[rev-vdW-DF2] Al on S's site in free-standing monolayer 1T-SnS2 (remark: the same atoms are lower as another defect; such values missed their lab check): charge-state transition level (−/2−) referenced to the VBM = 2.28 eV, charge-state transition level (−/2−) under the CBM = -0.80 eV, CTL (-1/-2) w.r.t. vacuum = -4.67 eV
[r2SCAN] zinc-blende GaAs [F-43m], B-O pair (B_Ga–O_As), in its lowest form at each charge: charge-state transition level (+/−) referenced to the VBM = 0.42 eV, pressure coefficient of ε(+1/-1) − EV = -61 meV/GPa, pressure coefficient of the energy separation from the (+1/-1) level up to the CBM = 171 meV/GPa
[dielectric-dependent range-separated hybrid r2SCAN] isolated silicon adatom on an unsupported 2H-WSe2 monolayer (remark: a charge is only barely stable; such values missed their lab check): charge-state transition level (0/−) referenced to the VBM = 2.57 eV, charge-state transition level (0/−) under the CBM = 0.01 eV, CTL (0/-1) w.r.t. vacuum = -3.20 eV
[r2SCAN with HSE06 band edges] zinc-blende ZnSe [F-43m], Ta on Zn's site (remark: spin-orbit coupling matters here, and is left out; less sure for a partly filled d or f shell; an unsure finite-size correction; the host's gap may be too narrow): charge-state transition level (3+/2+) referenced to the VBM = 0.48 eV, charge-state transition level (3+/2+) under the CBM = 1.94 eV